{"formula": "bare Ru(0001) slab", "case": "reaction RuCpEt(CO)2 → Ru(C5H5)Et(CO)* + CO* (RuCpEt(CO)2 = dicarbonyl(cyclopentadienyl)(ethyl)ruthenium) at a full inhibitor layer of bis(dimethylamino)dimethylsilane (bound by SiMe2(NMe2)2 → SiC6H17N2* + ½ H2; 1.9 per nm²), 1.57 nm² surface unit cell, gas-phase pressure of 10 Pa", "xc": "transition-state theory on optB88-vdW//r²SCAN+rVV10", "remark": "not checked against measurements; an unconfirmed saddle; the inhibitors move aside, over an unknown barrier; the product can fall back, so it assumes a further step that takes 1 s; with estimated vibrations", "log10 of the net rate per site in s⁻¹, ignoring competing reactions (150 °C)": -11.3, "log10 of the net rate per site in s⁻¹, ignoring competing reactions (250 °C)": -9.7, "log10 of the net rate per site in s⁻¹, ignoring competing reactions (350 °C)": -9.4}
{"formula": "a-Si3N4 with 4.3 NH2/nm² and 4.3 NH/nm²", "case": "reaction RuO4 → RuO4* (in which the surface's Si-N bond parts) at a full inhibitor layer of 2,2,6,6-tetramethyl-3,5-heptanedione (enol) (bound by Hthd + NH2* → C11H19O2* + NH3; 1.7 per nm²), less one molecule per cell,, 1.16 nm² surface unit cell, gas-phase pressure of 10 Pa", "xc": "transition-state theory on rev-vdW-DF2//r²SCAN+rVV10", "remark": "not checked against measurements; from a constrained structure, not a true saddle; its edge-sharing tetrahedra may be unusually reactive; one patch of a glass that a learned potential made; the final products' energy is unknown; the reference layer relaxed to a lower form; the slab has a lower form; with estimated vibrations", "log10 of the net rate per site in s⁻¹, ignoring competing reactions (150 °C)": -43.8, "log10 of the net rate per site in s⁻¹, ignoring competing reactions (250 °C)": -35.2, "log10 of the net rate per site in s⁻¹, ignoring competing reactions (350 °C)": -29.4}
{"formula": "non-crystalline HfO2 with 6.7 surface OH groups per square nanometer", "case": "reaction C2H5O* + H2 → EtOH + H* at a full inhibitor layer of ethanol (bound by EtOH + OH* → C2H5O* + H2O; 5.9 per nm²), 1.19 nm² surface unit cell, gas-phase pressure of 10 Pa", "xc": "transition-state theory on r²SCAN+rVV10", "remark": "this method missed its lab check on layers' densities and losses; one patch of a glass that a learned potential made; the reference surface relaxed to a lower form", "log10 of the net rate per site in s⁻¹, ignoring competing reactions (150 °C)": -12.8, "log10 of the net rate per site in s⁻¹, ignoring competing reactions (250 °C)": -9.0, "log10 of the net rate per site in s⁻¹, ignoring competing reactions (350 °C)": -6.6, "log10 of the net rate per site in s⁻¹, ignoring competing reactions (450 °C)": -5.0}
{"formula": "non-crystalline SiO2 with 4.1 surface OH groups per square nanometer", "case": "reaction O-H* + Ru(tmm)(CO)3 → O-Ru(CO)3(tmm·H)* (Ru(tmm)(CO)3 = tricarbonyl(trimethylenemethane)ruthenium) at a full inhibitor layer of 1,2,4-triazole (bound by triazole + OH* → C2H2N3* + H2O; 3.4 per nm²), less one molecule per cell,, 1.45 nm² surface unit cell, gas-phase pressure of 10 Pa", "xc": "transition-state theory on optB88-vdW//r²SCAN+rVV10", "remark": "not checked against measurements; one patch of a glass that a learned potential made; the product can fall back, so it assumes a further step that takes 1 s; the slab has a lower form; with estimated vibrations", "log10 of the net rate per site in s⁻¹, ignoring competing reactions (150 °C)": -7.9, "log10 of the net rate per site in s⁻¹, ignoring competing reactions (250 °C)": -8.8, "log10 of the net rate per site in s⁻¹, ignoring competing reactions (350 °C)": -9.7}
{"formula": "bare Cu(111) slab", "case": "reaction HfCp(NMe2)3 → C11H22HfN3* + H* (by C-H scission; HfCp(NMe2)3 = (cyclopentadienyl)tris(dimethylamido)hafnium) at a full inhibitor layer of 1-hexyne (bound by BuCCH → C6H9* + ½ H2; 6.1 per nm²), less one molecule per cell,, 1.48 nm² surface unit cell, gas-phase pressure of 10 Pa", "xc": "transition-state theory on r²SCAN+rVV10", "remark": "not checked against measurements; a surface atom is drawn up, over an unknown barrier; from a constrained structure, not a true saddle; the final products' energy is unknown; with estimated vibrations", "log10 of the net rate per site in s⁻¹, ignoring competing reactions (150 °C)": -33.9, "log10 of the net rate per site in s⁻¹, ignoring competing reactions (250 °C)": -27.9, "log10 of the net rate per site in s⁻¹, ignoring competing reactions (350 °C)": -23.8}
{"formula": "bare Mo(110) slab", "case": "reaction MoCp2H2 → MoH(C5H5)2* + H* (MoCp2H2 = bis(cyclopentadienyl)dihydridomolybdenum) at a full inhibitor layer of butanethiol (bound by BuSH → C4H9S* + ½ H2; 5.9 per nm²), less one molecule per cell,, 1.54 nm² surface unit cell, gas-phase pressure of 10 Pa", "xc": "transition-state theory on r²SCAN+rVV10", "remark": "not checked against measurements; assumes that the H is carried off; from a constrained structure, not a true saddle; the inhibitors move aside, over an unknown barrier; the top may be a constrained point on the way into the layer; with estimated vibrations", "log10 of the net rate per site in s⁻¹, ignoring competing reactions (150 °C)": -10.4, "log10 of the net rate per site in s⁻¹, ignoring competing reactions (250 °C)": -8.6, "log10 of the net rate per site in s⁻¹, ignoring competing reactions (350 °C)": -7.4}
{"formula": "bare W(110)", "case": "reaction HfCl4 → HfCl3* + Cl* at a full inhibitor layer of 1,3-dimethylimidazol-2-ylidene (bound by IMe → C5H7N2* + ½ H2; 3.4 per nm²), less one molecule per cell,, 1.48 nm² cell, gas at 10 Pa", "xc": "transition-state theory on rev-vdW-DF2//r²SCAN+rVV10", "remark": "not checked against measurements; with estimated vibrations", "log10 of the net rate per site in s⁻¹, ignoring competing reactions (150 °C)": 4.2, "log10 of the net rate per site in s⁻¹, ignoring competing reactions (250 °C)": 4.1, "log10 of the net rate per site in s⁻¹, ignoring competing reactions (350 °C)": 3.4}
{"formula": "Cu2O(100) with 5.6 bridging OH per nm² (a model of copper's native oxide)", "case": "reaction CoCp2 → Co(C5H5)* + C5H5* (CoCp2 = bis(cyclopentadienyl)cobalt), 1.43 nm² cell, gas at 10 Pa", "xc": "transition-state theory on rev-vdW-DF2//r²SCAN+rVV10", "remark": "this method missed its lab check on sticking probabilities; a higher saddle may lie on the way; a lower path may exist; a spin crossing wasn't calculated; its electronic state is in doubt; the product can fall back, so it assumes a further step that takes 1 s; with estimated vibrations", "log10 of the net rate per site in s⁻¹, ignoring competing reactions (150 °C)": -27.1, "log10 of the net rate per site in s⁻¹, ignoring competing reactions (250 °C)": -24.6, "log10 of the net rate per site in s⁻¹, ignoring competing reactions (350 °C)": -22.9, "log10 of the net rate per site in s⁻¹, ignoring competing reactions (450 °C)": -21.7}
{"formula": "non-crystalline Al2O3 with 7.2 surface OH groups per square nanometer", "case": "reaction [C6H13S]* + Mo(CO)6 → [C6H13S]Mo(CO)5* + CO at a full inhibitor layer of hexanethiol (bound by HexSH + OH* → C6H13S* + H2O; 4.5 per nm²), less one molecule per cell,, 1.11 nm² surface unit cell, gas-phase pressure of 10 Pa", "xc": "transition-state theory on r²SCAN+rVV10", "remark": "not checked against measurements; one patch of a glass that a learned potential made; the slab has a lower form; with estimated vibrations", "log10 of the net rate per site in s⁻¹, ignoring competing reactions (150 °C)": -23.5, "log10 of the net rate per site in s⁻¹, ignoring competing reactions (250 °C)": -19.1, "log10 of the net rate per site in s⁻¹, ignoring competing reactions (350 °C)": -16.1}
{"formula": "clean TiN(100)", "case": "reaction [C4H9O3P]H* + Hf(NMe2)4 → [C4H9O3P]Hf(NMe2)3* + HNMe2 (Hf(NMe2)4 = tetrakis(dimethylamido)hafnium) at a full inhibitor layer of butylphosphonic acid (bound by BuPO3H2 → PC4H10O3* + ½ H2; 5.6 per nm²), less one molecule per cell,, 1.78 nm² surface unit cell, gas-phase pressure of 10 Pa", "xc": "transition-state theory on rev-vdW-DF2//r²SCAN+rVV10", "remark": "not checked against measurements; an unconfirmed saddle; with estimated vibrations", "log10 of the net rate per site in s⁻¹, ignoring competing reactions (150 °C)": -25.1, "log10 of the net rate per site in s⁻¹, ignoring competing reactions (250 °C)": -21.7, "log10 of the net rate per site in s⁻¹, ignoring competing reactions (350 °C)": -19.4}
{"formula": "hydroxylated m-ZrO2(-111), bridging OH coverage 4.5 nm⁻²", "case": "reaction O-[C3H9Si]* + Hf(NMe2)4 → O-Hf(NMe2)3* + [C3H9Si]NMe2 (Hf(NMe2)4 = tetrakis(dimethylamido)hafnium) at a full inhibitor layer of (dimethylamino)trimethylsilane (bound by SiMe3(NMe2) + H* → SiC3H9* + C2H7N; 3.0 per nm²), less one molecule per cell,, 1.33 nm² surface unit cell, gas-phase pressure of 10 Pa", "xc": "transition-state theory on optB88-vdW//r²SCAN+rVV10", "remark": "not checked against measurements; from a constrained structure, not a true saddle; the separated products may be too high; with estimated vibrations", "log10 of the net rate per site in s⁻¹, ignoring competing reactions (150 °C)": -18.3, "log10 of the net rate per site in s⁻¹, ignoring competing reactions (250 °C)": -16.0, "log10 of the net rate per site in s⁻¹, ignoring competing reactions (350 °C)": -14.4}
{"formula": "amorphous TiO2 with 4.1 OH per nm²", "case": "reaction O-H* + MoO2(acac)2 → O-MoO2(acac)* + Hacac (MoO2(acac)2 = bis(acetylacetonato)dioxomolybdenum), 1.46 nm² cell, gas at 10 Pa", "xc": "transition-state theory on rev-vdW-DF2//r²SCAN+rVV10", "remark": "this method missed its lab check on sticking probabilities; a lower path may exist; a lower, reacted state exists; one patch of a glass that a learned potential made; the saddle may be that of another motion; with estimated vibrations", "log10 of the net rate per site in s⁻¹, ignoring competing reactions (150 °C)": 3.0, "log10 of the net rate per site in s⁻¹, ignoring competing reactions (250 °C)": 2.2, "log10 of the net rate per site in s⁻¹, ignoring competing reactions (350 °C)": 1.3, "log10 of the net rate per site in s⁻¹, ignoring competing reactions (450 °C)": 0.6}